{"formula": "rupture of the Si–N linkage of Si(NH2)(OH)2-NHSiH3, a molecular model of silicon nitride, by F⁻ together with NH4⁺ in aqueous medium", "case": "associative mechanism, 3 additional explicit waters, preformed etchant complex at 1 mol/L", "xc": "LC-ωPBE-D3(BJ)/SMD//B3LYP-D4", "remark": "this method missed its lab check; the change with temperature is unreliable; probably overstates the barrier, as another protonated group would leave first; ωB97M-V's Si-N barriers are far below those from measured etch rates", "log10(k_Eyring/s⁻¹) per bond at 80 °C with 1 mol/L pre-associated etchant": 4.4}
{"formula": "the aqueous cleavage of the Ti-O bond of Ti(OH)3-OTi(OH)3 (a cluster model of TiO2) by H2O2 (keeping its O-O bond)", "case": "3 further explicit waters, etchant at 1 mol/L, a path on which the metal first binds the new group", "xc": "PBE0-D3(BJ)/SMD//B3LYP-D4", "remark": "this method missed its lab check; the change with temperature is unreliable; the metal has fewer neighbors than in many solids, so may react far more easily than its film; the metal may hold too few waters; ωB97M-V's barriers on metals are below measured ones; forms with a further bridge, which can be much lower, were left out", "log10 of the Eyring rate constant per bond (s⁻¹) at 80 °C and 1 M etchant": 5.6}